Computed values

[HSE06 hybrid DFT] Ba3Ga2O6 (I4/mmm), on the lattice of Sr3Ga2O6: calculated minimum direct band gap = 3.272 eV